Simulation summary

At the GGA-PBEsol level, ScCoTe(110) in F-43m (4.3 Å thick film) (remark: doubtful: it includes the strain energy of another functional's geometry) shows an E_surf of 1.3 J/m².